We ran r²SCAN+rVV10 on Ni<sub>12</sub>Y<sub>2</sub>As<sub>7</sub> (space group #174) and found that its shear modulus G is 56 GPa and its Young's modulus E is 150 GPa. When MoO<sub>5</sub>S (space group #2) is calculated with hybrid DFT (HSE06), the calculated smallest direct gap is 2.23 eV, the calculated E<sub>gap</sub> with SO coupling is 2.12 eV, the mass per unit volume is 3.86 g/cm^3 and the E<sub>compound</sub> − E<sub>competing</sub> phases is 9 meV atom⁻¹. When BiGeTe<sub>3</sub> (space group #162) is calculated with HSE06+D3, the total magnetic moment per atom is 0.00 μB/atom. We ran r²SCAN+rVV10 on NiAs-type TiAs (space group P63/mmc) and found that its cell volume per atom is 17.5 Å³ per atom.